DFT results

At the ωB97X-D3(BJ) level, gaseous Fe(CO)3(py)⁺ (quartet, cation of: tricarbonyl(pyridine)iron) (remark: a ground state's spin is unsure) shows a distance from the iron centre to a ligand carbon atom of 2.003 angstrom, a r(Fe-N) of 2.056 angstrom, a θ_min(C–Fe–C) of 108 deg, a largest ∠C–Fe–C of 109 deg, a θ_min(C–Fe–N) of 110 deg and a maximum C-Fe-N angle of 111 deg.